When BaTiO3 (tetragonal, P4mm) is measured, the band gap is 3.2 eV (approximate).
Q: What does HSE give for BaTiO3 in C2/c?
A: The theoretical band gap is 5.90 eV.

Task: estimate the LDA result for the (010) surface of Sr4O3F2 in C2/m (7.2 Å film).
Answer: electron affinity 1.02 eV

Q: What does SCAN+rVV10 give for Ir_Mg in wurtzite MgSe (6.25% Ir-doped)?
A: The net spin moment of the cell is 3 μB and the largest spin moment on one atom is 1.825 μB.

Q: What does PET-MAD-S 1.6 (machine-learned potential) give for Ti_Mo (next to 4 Mo, 2 Ta and 2 W) in orthorhombic ordered TaW1.5Mo1.5 in Pmm2 (1 out of 12)?
A: The substitution energy is -0.41 eV.

Task: estimate the evGW0@r2SCAN result for orthorhombic MgCrGaS4 in Imma.
Answer: theoretical widest gap near the Fermi level 1.993 eV and theoretical gap between filled and empty levels 1.993 eV

Task: estimate the PET-OMAD-S (machine-learned potential) result for Cu4C4N4Se3S in Cm.
Answer: formation energy 0.25 eV/atom

Task: estimate the LDA result for tetragonal CrCoPt2(100) in I4/mmm (3.7-Å-thick slab) (remark: not the ground state).
Answer: net magnetic moment 1.55 μB/atom

Task: estimate the HSE result for the (001) surface of CoNiSi in Pnma (14.0 Å film) (remark: doubtful: it includes the strain energy of another functional's geometry).
Answer: surface energy 2.24 J/m2

Q: What does r²SCAN give for tetragonal Mn2Pd3Cu in P4/mmm (remark: not the ground state)?
A: The density of states within about 0.4 eV of the Fermi level is 0.316 states/eV per atom, the spin polarisation near the Fermi level is -26.17 % and the largest spin moment on one atom is 4.141 μB.

Task: estimate the r²SCAN result for orthorhombic MoRhP(010) in Pnma (3.9-Å-thick slab).
Answer: work function 4.40 eV

Task: estimate the r²SCAN result for neutral V_Rh (site 2 of 5) in orthorhombic WRh5 in Amm2 (36-atom simulation cell).
Answer: mean outward shift of the defect site's first shell of neighbours -0.039 Å and largest shift of a host atom 0.072 Å

Q: What does r²SCAN give for Ru_Ag in chalcopyrite AgAlTe2 (1 out of 8)?
A: The substitution energy is 2.17 eV.